DFT results

distorted 1T-NbTe2, neutral Nb-site vacancy (site 1 of 2), 27-site supercell, μ_Nb at the Nb-rich limit / PBEsol / ΔEf: 3.11 eV
ordered Sn0.375Si0.625 (space group #215), neutral Si-site vacancy (next to 4 Si), 32-site supercell, μ_Sn at the Sn-rich limit / r2SCAN+rVV10 (remark: doubtful: it includes the strain energy of another functional's geometry) / ΔEf: 4.16 eV
As2Se3 (space group C2/m), neutral Se vacancy (site 1 of 3), 30-atom cell, Se-rich / TPSS (remark: doubtful: it includes the strain energy of another functional's geometry) / ΔEf: 1.18 eV
FeN (space group #119), neutral H interstitial defect, (001) biaxial strain ε = +2.4%, 32-atom cell, Fe-rich limit / PBEsol / ΔEf: 0.34 eV
TaTe4W (space group #187), neutral W-site vacancy, 24-atom host supercell, chemical potentials taken from the elemental phases / rev-vdW-DF2 / ΔEf: 2.24 eV
AsIn3Sb2 (space group #8), neutral As antisite on the Sb site, biaxially strained by +2.25% in the (001) plane, supercell of 30 atoms, pure-element chemical potentials / PBEsol / ΔEf: -0.11 eV
zinc-blende Si0.5Ge0.5, neutral Si-site vacancy, 32-site supercell, μ_Si at the Si-rich limit / PET-MAD-S 1.6 (machine-learned potential) / ΔEf: 3.00 eV
ordered W0.25Mo0.75Te2 (space group #44), neutral Mo-site vacancy (site 1 of 2), 24-atom host supercell, chemical potentials taken from the elemental phases / rev-vdW-DF2 / ΔEf: 2.94 eV
Sb4Se3Te3 (space group P1), neutral Sb vacancy (site 3 of 4), 30-atom cell, from the pure elements / PBE+D3(BJ) (remark: doubtful) / ΔEf: 1.55 eV
GaIn2Sb3 (space group #156), neutral In-site vacancy (site 1 of 2), 24-atom host supercell, chemical potentials taken from the elemental phases / PET-OMat-S (machine-learned potential) / ΔEf: 2.04 eV
ordered GaAs0.25P0.25Sb0.5 (space group #6), neutral P self-interstitial, 32-atom host supercell, chemical potentials taken from the elemental phases / PET-OMat-S+D3(BJ) (machine-learned potential) / ΔEf: 1.81 eV
rock-salt SnTe (space group #225), neutral Sn antisite on the Te site, 32-site supercell, μ_Te at the Te-rich limit / PBE (remark: doubtful: it includes the strain energy of another functional's geometry) / ΔEf: 1.62 eV
AlTi (space group #187), neutral Al-site vacancy, 36-site supercell, μ_Al at the Al-rich limit / PBEsol / ΔEf: 2.50 eV
C15 Pd2Sr, neutral H interstitial defect, 24-site supercell, μ_Pd at the Pd-rich limit / PBE (remark: doubtful: it includes the strain energy of another functional's geometry) / ΔEf: 0.17 eV
CdTe6Zn5 (space group #1), neutral Te-site vacancy (site 1 of 6), 24-atom host supercell, chemical potentials taken from the elemental phases / r2SCAN+SOC (remark: doubtful: it includes the strain energy of another functional's geometry) / ΔEf: 3.32 eV
B20 CoSi (space group P213), neutral Co vacancy, 32-atom cell, Co-rich / MACE-MPA-0 (machine-learned potential) / ΔEf: 1.51 eV